Simulation summary

[r2SCAN+rVV10] monoclinic C7H11ClN2OS (C2): mean Bader basin volume (C) = 8.6 Å³, mean Bader basin volume (H) = 5.7 Å³, mean Bader basin volume (O) = 17.2 Å³, mean Bader basin volume (N) = 10.6 Å³, mean Bader basin volume (S) = 25.6 Å³, mean Bader basin volume (Cl) = 33.8 Å³